At the PET-MAD-S 1.6 (machine-learned potential) level, LuLa5Sb6 (C2/m) (remark: without LO-TO splitting) shows a top optical phonon of 131 cm-1. According to r2SCAN, PbGe3Si14C2 (Pm) ((100) biaxial strain, ε = +2%) has a lattice constant a of 6.508 Å, a lattice constant b of 3.872 Å, a lattice constant c of 16.03 Å, a density of 3.497 g/cm³, a mean distance to the nearest neighbour of 2.254 Å and a shortest distance from Ge to its first shell of neighbours of 2.244 Å. According to r2SCAN, Sc4YN5 (R-3m) (+1% [1-100] uniaxial strain) has a mean transverse strain of -0.182 %. According to r2SCAN, GaAlB4 (Immm) has an energy of formation of 0.20 eV/atom.